Calculated properties

Crystal; Space group; Theory; Remark; Result
Pt2NiGe; Fmmm; DFT-PBEsol; doubtful: the average over energy may be far from the value at the Fermi level itself, and can even change the other way; D(E) averaged from about 0.2 eV below to about 0.2 eV above EF 0.390 states/eV per atom
Y3PdCd2; No. 123; TPSS; -; D(E) averaged from about 0.2 eV below to about 0.2 eV above EF 0.810 states/eV per atom
1T-palladium ditelluride; -; vdW-DF2; -; "D(E) averaged from about 0.2 eV below to about 0.2 eV above EF 0.593 states/eV per atom; mean carrier speed at the Fermi energy 5.357 10⁵ m/s"
KAg2; No. 74; DFT-PBEsol; -; "D(E) averaged from about 0.2 eV below to about 0.2 eV above EF 0.334 states/eV per atom; GH 12.12 GPa; VRH-averaged elastic modulus E 32.42 GPa; Poisson's ratio (Voigt–Reuss–Hill average) 0.337; longitudinal wave velocity of the polycrystalline aggregate 2.990 km/s; polycrystalline transverse sound velocity 1.482 km/s"